Computed values

diamond cubic Si in Fd-3m, substitutional Co, charge -1, spin 1, about Cs symmetry, nucleus: Co with 4 Si at 2.31 to 2.33 Å, part of the defect and with the most spin
functional: r2SCAN on HSE06 geometries
remark: transition-metal guests' couplings missed their lab check; the orbital term is left out, and may be large; in a test radical the isotropic part was over 25% off the all-electron value
isotropic hyperfine coupling constant of ⁵⁹Co: -34.4 MHz
axial part (A∥ − A_iso)/2 of the ⁵⁹Co hyperfine coupling: -25.0 MHz

m-HfO2, Co interstitial, charge +2, spin 1/2, about Ci symmetry, nucleus: Co with 4 O at 1.87 to 1.89 Å and 2 Hf at 2.53 Å, part of the defect and with the most spin
functional: PBEsol on HSE06 geometries
remark: transition-metal guests' couplings missed their lab check; the orbital term is left out, and may be large
isotropic hyperfine coupling constant of ⁵⁹Co: 229 MHz
axial part (A∥ − A_iso)/2 of the ⁵⁹Co hyperfine coupling: 158 MHz